We ran RPBE at r²SCAN's lattice on the Sb-O pair (Sb_Si–O_i) in Si (charge +1, C1 but nearly Cs symmetry, local vibrational mode: the highest of 2, an asymmetric Si-O-Si stretch) and found that its harmonic wavenumber (64-site cell, one k-point) is 1087 cm-1.
When a gain peak (mostly the antisymmetric deformation of CH3 bonded to N) in the infrared difference spectrum (after less before, reacting groups only, field normal to the surface, 20 cm-1 line width) of the step O-H* + SiMe2(NMe2)2 → O-SiMe2(NMe2)* + HNMe2 on α-cristobalite SiO2(101) with 4.9 single silanols per nm² (1.6 nm² cell) is calculated with r²SCAN+rVV10 (remark: such values missed their lab check in r2SCAN+rVV10; the product may have lower forms), the harmonic wavenumber is 1495 cm-1.